DFT results

ordered K0.5Na0.5TlCl2 (space group P2/m)
functional: mBEEF
mean electron mass: 0.82 electron masses

Mg2Si2P3Bi (space group C2)
functional: MS1
mean electron mass: 0.32 electron masses